compound, space group, system, method, remark, thermopower at room temperature for a doping level of 1e+18 cm⁻³ [μV/K], thermopower at room temperature for a doping level of 1e+19 cm⁻³ [μV/K], thermopower at room temperature for a doping level of 1e+20 cm⁻³ [μV/K], thermopower at room temperature for a doping level of 1e+21 cm⁻³ [μV/K]
BeSiSb2, I-42d, electrons, r2SCAN+SOC, "The undoped crystal's own electrons and holes change the coefficient by 10 μV/K or more up to 10¹⁸ per cm³ at 600 K and up to 10¹⁹ at 900 K, and the second set's often at heavier doping and lower temperature too. Those values, of which some even have their sign reversed, hang on the gap, and on giving electrons and holes the same relaxation time. r2SCAN usually makes a gap too narrow. HSE06 gives these bands a gap of 0.73 eV", -419, -229, -88, -33